Calculated properties

Formula	Space group	Case	observed	Functional	Remark	Result
BaSrHfPtO6	Cm	-	-	r²SCAN	-	formation energy per atom -2.69 eV atom⁻¹
SrPdAl3	I4mm	-	-	PBEsol	-	lowest optical phonon frequency at Γ (imaginary shown as negative) 102.9 cm-1
CdSn3Se4	P4/mmm	applied [100]–[001] shear of +1.5%	-	LDA	-	density of states within about 0.2 eV of the Fermi energy 0.119 states/eV per atom
aluminum nitride	P4_2/mnm	external pressure of 12 GPa	-	r²SCAN	-	volume strain εV -5.335 %
K2HfRuO6	Fm-3m	-	-	BLYP	-	density of states within about 0.2 eV of the Fermi energy 0.512 states/eV per atom; maximum local spin moment 0.000 Bohr magnetons
SrZrSeO6	P312	-	-	r²SCAN	-	formation energy per atom -2.26 eV atom⁻¹
chalcopyrite magnesium silicon phosphide	I-42d	-1% strain applied along the [110] axis	-	r²SCAN	without LO-TO splitting	ω_max(Γ) 482 cm-1
La2PdSi3	Pmm2	ε_biax = +3% in the (001) plane	-	r²SCAN	-	mean atomic volume 23.0 Å3/atom
Sn4ZnTe5	I4	-	-	HISS	-	mean atomic volume 31.1 Å3/atom
Hf3Se3S2Te	P1	-	-	rVV10	doubtful	electron effective mass m* 0.49 m_0
CsCa2InCl6	R3	-	-	PBEsol	-	lowest optical phonon frequency at Γ (imaginary shown as negative) 31.36 cm-1; one-third of the trace of the high-frequency dielectric tensor 3.175; long-wavelength refractive index n∞ averaged over polarisation directions 1.782; double refraction (ne − no) -0.022
CaBi2O4	C2/m	-	-	r²SCAN	-	mean O–neighbor distance (3 nearest neighbors) 2.279 Å
KNaHfF6	P312	-	-	HSE06	-	theoretical band gap 9.28 eV
RbYSTe	R3m	-	-	r²SCAN	-	formation energy per atom -1.89 eV atom⁻¹
SnCd4Se5	I-4	-	-	r²SCAN+rVV10+SOC	-	mean atomic volume 30.0 Å3/atom
cadmium(II) oxide	Fm-3m	-	bulk modulus = 148 GPa (halite, static compression)	PET-OMAD-S (machine-learned potential)	-	bulk elastic modulus 138 GPa
V2In	I4/mmm	-	-	MS-PBEl	-	density of states within about 0.2 eV of the Fermi energy 0.678 states/eV per atom; average Fermi velocity 3.595 10⁵ m/s
MgCuGa	I4mm	-	-	r²SCAN	-	formation energy per atom -0.08 eV atom⁻¹
V3Ni2	I4/mmm	+2% strain applied along the [001] axis	-	PET-OMat-S (machine-learned potential)	-	lowest optical phonon frequency at Γ (imaginary shown as negative) 108.8 cm-1
RbYF4	P4/mmm	-	-	evGW0@PBEsol	-	theoretical band gap 9.81 eV
SrZnCdF6	P312	-	-	LDA	-	mean atomic volume 14.5 Å3/atom
CsHI2	I4/mcm	-	-	MACE-MPA-0 (machine-learned potential)	without LO-TO splitting	ω_max(Γ) 866 cm-1
beta-lead(IV) oxide	-	ε_biax = +1.5% in the (110) plane	unstrained PbO2 (P42/mnm): density = 9.3 g/cm³ (specific gravity); unstrained PbO2 (plattnerite, P42/mnm): a = 4.941, c = 3.374 Å	r²SCAN	-	lattice parameter along the a axis 5.008 Å; lattice parameter c 3.456 Å; crystal density 9.168 g cm⁻³; ⟨dNN⟩ 2.178 Å; smallest first-neighbour distance of oxygen 2.160 Å; d_max from O to its first coordination shell 2.210 Å
H2AlBr5	P1	-	-	PET-OMat-S+D3(BJ) (machine-learned potential)	without LO-TO splitting	ω_max(Γ) 2275 cm-1